| crystal | system | theory | remark | quadrupole coupling C_Q of ¹⁷O [MHz] |
|---|---|---|---|---|
| amorphous In-Ga-Zn-O (In:Ga:Zn = 10:1:1) | O atom (bonded to 3 In and 1 Ga; 2.77 Å from the defect) at an O vacancy (charge 0; the missing O was bonded to 4 In; nearest metals In at 1.7 Å, In at 2.3 Å, In at 2.6 Å, In at 2.7 Å and Ga at 3.4 Å) | LAK on r²SCAN geometries | such values missed their lab check; a learned potential made the glass; it may ionize in a larger cell | 2.28 |
| amorphous In-Ga-Zn-O (In:Ga:Zn = 4:2:3) | O atom (bonded to 1 In and 2 Zn; 3.61 Å from the defect) at interstitial H (charge +1; as a hydroxyl; nearest metals Ga at 2.4 Å, Zn at 2.5 Å, In at 2.5 Å, Zn at 2.7 Å and In at 2.7 Å) | HSE06 on r²SCAN geometries | such values missed their lab check; a learned potential made the glass | 4.45 |
| glassy InGaZnO4 | O atom (bonded to 1 In, 1 Ga and 1 Zn; to 1 In, 1 Ga and 2 Zn without the defect; 2.42 Å from the defect) at an O vacancy holding one H (charge +1; as H on metal; the missing O was bonded to 3 In and 1 Ga; nearest metals In at 2.2 Å, Ga at 2.3 Å, In at 2.3 Å, In at 2.7 Å and Ga at 3.6 Å) | LAK on r²SCAN geometries | such values missed their lab check; a learned potential made the glass | 5.02 |
| amorphous InZnO_x (In/Zn = 1/2) | O atom (bonded to 1 In and 3 Zn at 1.97 to 2.20 Å), sample 1, generated by quenching, no defect introduced | LAK on r²SCAN geometries | such values missed their lab check; a learned potential made the glass | -1.84 |